With HSE06, we obtain for tetragonal LaPdGaGe2 in I-4m2, No. 119 a calculated band gap of 0.00 eV.